Simulation summary

HoRhGe (space group Pnma) by r²SCAN -> average partial charge on holmium by Bader partitioning 1.59 e, average partial charge on rhodium by Bader partitioning -1.05 e, average partial charge on germanium by Bader partitioning -0.53 e
TiVAl₂ (space group I4/mmm) by r²SCAN -> average partial charge on titanium by Bader partitioning 0.88 e, average partial charge on vanadium by Bader partitioning 0.11 e, average partial charge on aluminum by Bader partitioning -0.50 e
SrPt₂Sn₂ (space group C2/m) by r²SCAN -> average partial charge on strontium by Bader partitioning 1.47 e, average partial charge on platinum by Bader partitioning -1.10 e, average partial charge on tin by Bader partitioning 0.37 e
CaNiAs₂ (space group Cmcm) by r²SCAN -> average partial charge on calcium by Bader partitioning 1.43 e, average partial charge on nickel by Bader partitioning -0.10 e, average partial charge on arsenic by Bader partitioning -0.67 e
NaMnPaS₄ (space group Imma) by r²SCAN -> average partial charge on sodium by Bader partitioning 0.86 e, average partial charge on manganese by Bader partitioning 1.30 e, average partial charge on protactinium by Bader partitioning 2.36 e, average partial charge on sulfur by Bader partitioning -1.13 e
C₃₂H₃₂CuN₂O₁₀ (space group P1̄) by r2SCAN+rVV10 -> average partial charge on nitrogen by Bader partitioning -1.31 e, average partial charge on hydrogen by Bader partitioning 0.18 e, average partial charge on copper by Bader partitioning 1.16 e, average partial charge on carbon by Bader partitioning 0.26 e, average partial charge on oxygen by Bader partitioning -1.26 e
WGa4 (space group Im-3m) by r²SCAN -> average partial charge on tungsten by Bader partitioning -0.14 e, average partial charge on gallium by Bader partitioning 0.03 e
NiSnS (space group Pca2₁) by r²SCAN -> average partial charge on nickel by Bader partitioning 0.07 e, average partial charge on tin by Bader partitioning 0.70 e, average partial charge on sulfur by Bader partitioning -0.77 e